Calculated properties

According to r2SCAN with HSE06 band edges, Cu/Cd2SeTe(110) (remark: this method failed a lab check: a barrier's change between two contacts on one III–V crystal; this method failed a lab check: a barrier's change between two nitrides or other such compounds on Si or Ge) has an n-type barrier height of -0.05 eV and a p-type barrier height of 1.14 eV.